the reaction Mo(C6H6)2* → Mo(C6H6)* + C6H6* on Si-terminated tetragonal MoSi2(112) precovered with 1.2 C6H6 per nm² (surface cell area 1.65 nm²) was studied in rev-vdW-DF2 (remark: this method missed its lab check on clean surfaces' barriers; an adsorbed state may be short-lived; the path may rise further; only an estimate, as no saddle converged), where its transition-state energy relative to the adsorbed reactant equals 0.03 eV.